Simulation summary

Crystal	Symmetry	System	Method	Remark	Result
aqueous cleavage of the Si-N bond of SiF3-NHSiH3 (a cluster model of silicon nitride) by NH2OH (by its O)	-	3 further explicit waters, etchant at 1 mol/L, an alternative to the lowest path found, associative path	ωB97M-V/C-PCM//B3LYP-D4	this method missed its lab check; rough, as a constrained structure stands in for a saddle; ωB97M-V's Si-N barriers are far below those from measured etch rates	ΔG‡ at 25 °C (maximum rise in G from the reactants or any prior minimum) 47.6 kJ mol⁻¹
bare Mo(110)	-	dicarbonyl(methylcyclopentadienyl)(nitrosyl)molybdenum adsorbed on a full inhibitor layer of acetylacetone (enol) (bound by Hacac → C5H7O2* + ½ H2; 3.3 per nm²), less one molecule per cell,, 1.54 nm² cell	rev-vdW-DF2//r²SCAN+rVV10	not checked against measurements	molecular adsorption energy (negative if bound) -0.69 eV
a Si dangling bond (backed by two Si and one O) near the interface of HfO2 on Si(001)	-	0.6 Å into the Si from interface 2, the lower (001) face of Si against HfO2	HSE06	one site in one model	net spin polarization N↑ − N↓ in charge state 0 1 μ_B; shortest bond length of the Si atom, to O, charge state 0 1.636 Å; IAO partial charge on Si (charge state 0) 0.52 e; Hirshfeld spin population of the most spin-polarized atom, Si, charge state 0 0.55 μ_B
CH2CCH2 on Ir(211)	-	-	r²SCAN+rVV10//rev-vdW-DF2	the same calculation in rev-vdW-DF2 missed its lab check	surface binding energy of the adsorbate, Eb (negative if bound) -3.35 eV; E_form using CH4 gas and H2 gas as references 1.85 eV
reaction between adsorbed Pt(CH3) and adsorbed H giving adsorbed Pt and adsorbed CH4 on Si-terminated PtSi(011) (indexed with b < a < c)	-	-	harmonic transition-state theory on rev-vdW-DF2	this method missed its lab check on barriers; the saddle is only one stage's, and another may be higher; DFT didn't follow the whole path	log10 of the forward rate constant in s⁻¹ at 200 °C, per site at unit coverages 4.6; log10 of the forward rate constant in s⁻¹ at 300 °C, per site at unit coverages 6.2; log10 of the forward rate constant in s⁻¹ at 400 °C, per site at unit coverages 7.3; log10(k_rev/s⁻¹) at 300 °C, per site at unit coverages 9.7
Co(0001) with its terrace covered by 1.2 I per nm²	-	etch step *CoI + *I → CoI2(g) (the Co is an adatom, and takes I from the terrace), 0.84 nm² cell	rev-vdW-DF2//r²SCAN+rVV10	not checked against measurements; the open-shell product is less sure	energy change of reaction through to fully separated products 4.03 eV; ΔE_des of the gaseous product 3.99 eV; ΔE_des of the volatile product from its most stable adsorbed configuration located 4.15 eV
antipolar orthorhombic (Pbca) Hf0.5Zr0.5O2 with V on 12.5% of the cation sites and compensating vacancies on 3.12% of the cation sites	-	stress-free, one quasi-random Zr14Hf13V4O64 cell	r²SCAN+rVV10	-	volume per cation site 32.68 Å3
MoSi2	I4/mmm	Ti on Mo's site	RPBE	not checked against measurements	defect formation energy relative to the lowest-energy Ti site at the Mo-rich limit where a native defect becomes spontaneous 2.84 eV; defect formation energy relative to the lowest-energy Ti site at the Si-rich limit where a native defect becomes spontaneous 0.00 eV; formation energy above that of the most favorable Ti site, for chemical potentials at the middle of their allowed range 0.00 eV
clean Si(100) surface with the p(2×2) buckled-dimer reconstruction	-	one impact of a neutral 25 eV H atom, incident along the normal, aimed at a point 0.1 Å from the highest Si atom, on a line that passes 0.10 Å from Si at the top and 1.82 Å from Si 1.4 Å below the top, slab at 0 K, depths below the host's highest atom, negative above it	r²SCAN molecular dynamics	the pseudopotentials make the closest collision's repulsion too low; one trajectory, not a mean	depth of the impinging particle after 0.1 fs of simulation time -3.06 Å; depth of the impinging particle after 1 fs of simulation time -2.43 Å; depth of the impinging particle after 1.9 fs of simulation time -1.80 Å; depth of the impinging particle after 2.8 fs of simulation time -1.17 Å; depth of the impinging particle after 3.9 fs of simulation time -0.63 Å; depth of the impinging particle after 4.4 fs of simulation time -0.72 Å
wurtzite Al0.75Sc0.25N doped with 12.5% Lu on the cation sites	-	stress-free, one quasi-random Al30Sc12Lu6N48 cell, single domain	HSE06	not checked against measurements	elastic stiffness C11 291 GPa; elastic stiffness C12 148 GPa; elastic stiffness C13 131 GPa; elastic stiffness C33 198 GPa; elastic stiffness C44 102 GPa
a-InGaZnO4 (low density, 5.53 g/cc)	-	O atom (bonded to 2 In and 1 Zn; 3.20 Å from the defect) at an O vacancy (charge 0; the missing O was bonded to 4 In; nearest metals In at 2.0 Å, In at 2.1 Å, In at 2.5 Å, In at 2.5 Å and Ga at 3.5 Å)	r2SCAN	such values missed their lab check; a learned potential made the glass	¹⁷O NMR quadrupolar coupling parameter C_Q 4.91 MHz; quadrupolar asymmetry parameter ηQ 0.25
MgO	Fm-3m	Cu on Mg's site, in its lowest form at each charge	DD-r²SCAN	not checked against measurements	relaxation volume in charge state 0 0.4 Å3